DFT results

the reaction Co(iPr-amd)* → Co(CH3CH(CH3)NC(CH2)NCH(CH3)CH3)* + H* on Si-terminated CoSi2(111), iPr-amd: N,N'-diisopropylacetamidinate
functional: harmonic transition-state theory on optB88-vdW//rev-vdW-DF2
remark: the same calculation in rev-vdW-DF2 missed its lab check on barriers
log10 k$_{f}$(200 °C) in s⁻¹: -3.6
log10 k$_{f}$(300 °C) in s⁻¹: -0.7
log10 k$_{f}$(400 °C) in s⁻¹: 1.3
log10 of the backward rate constant in site⁻¹ s⁻¹ at 300 °C and unit coverages: 6.3